{"compound": "gas-phase dissociation ZrCl3(Me-amd) → ZrCl2(Me-amd) + Cl", "system": "Me-amd: N,N'-dimethylacetamidinato", "method": "r2SCAN-D4//ωB97X-D3(BJ)", "remark": "not checked against measurements", "BDE(0 K) [eV]": 4.79}